DFT results

| Compound | Space group | Case | Method | Remark | Result |
|---|---|---|---|---|---|
| c-elemental silicon | - | nearest-neighbor Ga_Si–V_Si pair, overall spin moment 1 μB when the defect charge is 0, 2 μB when it is -1 | HISS | the spin is unsure; such values missed their lab check | relaxation energy in charge state 0, from the equilibrium geometry of charge state -1 0.12 eV; Huang–Rhys S of the final charge state 0 after a vertical transition at the geometry of charge state -1 9.8; effective mode energy in charge state 0, one-dimensional 0/-1 configuration coordinate 12 meV; relaxation energy in charge state -1, from the equilibrium geometry of charge state 0 0.24 eV; Huang–Rhys S of the final charge state -1 after a vertical transition at the geometry of charge state 0 16; effective mode energy in charge state -1, one-dimensional 0/-1 configuration coordinate 15 meV |
| zinc-blende GeSi | F-43m | Mn on Ge's site | r2SCAN | - | shortest Mn–Si separation, defect charge -2 2.35 Å; off-centre displacement of the Mn atom at charge -2 0.14 Å |
| gas-phase reaction HfCpCl3 + SiH(NH2)3 → HfHCpCl2 + SiCl(NH2)3 | - | second reactant: a molecular model of a hydride on nitride; surface modeled: silicon nitride | PBE0-D3(BJ)//ωB97X-D3(BJ) | not checked against measurements; the saddle lies below the separated products; another of the model's groups binds in the highest saddle, which may lie too low | ΔH‡ (298 K, singlet path, vs. separated reactants) 7.0 kJ mol⁻¹ |
| InGaZnO4 with an amorphous structure | - | In atom (bonded to 5 O; 3.13 Å from the defect) at interstitial H (charge -1; as H on metal; nearest metals Ga at 1.8 Å, In at 1.9 Å, Ga at 2.7 Å, Zn at 3.0 Å and In at 3.1 Å) | LAK on r2SCAN geometries | such values missed their lab check, which had only other elements; a learned potential made the glass; usually not the lowest form at this charge | C_Q(¹¹⁵In) -184 MHz |
| free-standing HfO2 slab (parent phase: tetragonal P42/nmc, orientation: (001), cation layers: 6) | - | top and bottom surfaces each with 1 HF added per 25 Å², Miller indices of the 3.6 × 3.6 × 5.2 Å cell | r2SCAN on r2SCAN+rVV10 geometries | not checked against measurements; the film left that phase as it relaxed, and what it became depends on the search; sensitive to the arrangement of H | magnitude of the vacuum-level step across the film 0.21 eV |
| reaction RuS3(g) → RuS2(g) + S(g) | - | - | PBE0-D3(BJ)//ωB97X-D3(BJ) | not checked against measurements; a ground state's spin is unsure | dissociation energy at 0 K 3.83 eV |
| pristine W(110) | - | reaction BuCHCH2 → C6H11* + H* (by C-H scission; BuCHCH2 = 1-hexene), 1.13 nm² surface unit cell, gas-phase pressure of 10 Pa | transition-state theory on r2SCAN+rVV10 | this method missed its lab check on sticking probabilities; assumes that the H is carried off | log10 of the net rate per site in s⁻¹ at 150 °C, ignoring competing reactions 4.4; log10 of the net rate per site in s⁻¹ at 250 °C, ignoring competing reactions 4.4; log10 of the net rate per site in s⁻¹ at 350 °C, ignoring competing reactions 4.4; log10 of the net rate per site in s⁻¹ at 450 °C, ignoring competing reactions 4.3 |
| paired Y_Zr and V_O at the 180° DW on (010) in o-ZrO2 (Pca2_1) | - | Pbca-type wall reversing the tetragonal pattern but keeping polar-layer registry, q = +1 complex involving a 3-coordinate O site, at (0, 0, 0) and (-0.25, -0.25, -0.25) in the paraelectric parent cell, one per 54 Å² of wall, switching path with O going through the cation plane | PBEsol on r2SCAN+rVV10 geometries | not checked against measurements; a lower path may be missing; a well on the path isn't counted; uncorrected for its images' field, which can attract the wall | overall barrier to wall passage through the defect, lower-barrier direction 0.743 eV; overall energy barrier for the domain wall to pass the defect, harder direction 1.361 eV |
| bare RuAl(110) | - | surface Al atom (bonded to 6 Ru and 3 Al, and to Cl of the adsorbate; level with the adsorbate-free surface's top heavy atom) beside reacted WOCl4 (split into Cl3OW (on Al and Ru) and Cl (on Al and Ru)), coverage 1.00 per nm² | r2SCAN ΔSCF on r2SCAN+rVV10 geometries | its lab check passed, but had no case like this; its calibration, in a metal, may not carry over; other products may be lower | Al 2p3/2 core-level binding energy (CLBE, Fermi-level reference, aligned to one measured peak) 72.20 eV |
| free-standing ZrO2 slab (parent phase: tetragonal P42/nmc, orientation: (101), cation layers: 5) | - | lattice allowed to relax in the film plane, areas evaluated as cut, nothing adsorbed, axes of the 3.6 × 3.6 × 5.2 Å cell | r2SCAN+rVV10 | not checked against measurements; the k-mesh can miss a band edge | ionisation energy (mean of both faces) 7.44 eV; mean electron affinity of the two faces 3.11 eV; calculated E_g (counting any surface states) 4.33 eV |
| H_ad–Mo_W complex, free-standing 2H-phase WS2 single layer | - | - | HSE06 | not checked against measurements | association energy (isolated defects minus complex) for neutral pair from neutral constituents 0.25 eV |
| amorphous indium gallium oxide with an atomic In:Ga ratio of 1:2 | - | 12 non-hydroxyl O atoms (those within 4 Å of the defect) at interstitial H (charge -1; as a hydroxyl; nearest metals Ga at 2.5 Å, In at 2.6 Å, Ga at 2.6 Å, In at 2.8 Å and Ga at 2.9 Å) | r2SCAN | not checked against measurements; a learned potential made the glass; metals trap two of the electrons, and in HSE06 such forms are almost never as stable as charge +1; includes a lasting rearrangement of the glass; without the cell's charged background, about 0.2 eV higher per unit of positive charge | initial-state ⟨E_B(defect) − E_B(no defect)⟩ for the O 1s level of the same atoms -0.24 eV |